r2SCAN+rVV10 predicts that the band of the rock of CH3 bonded to Al (the higher in wavenumber of 2 such; 3 modes per cell) at the reacting site after the step O-SiMe3* + [AlMe2(OiPr)]2 → O-Al2Me3(OiPr)2* + SiMe4 (earlier: SiMe3(NMe2) binds at O-H and loses NMe2 as HNMe2) on α-cristobalite SiO2(101) with 4.9 single silanols per nm² (1.6 nm² cell) (remark: not checked against measurements; the product may have lower forms; less sure, as it couples to atoms that were held) has an absolute IR intensity A per cell (E-field perpendicular to the surface) of 100 km/mol.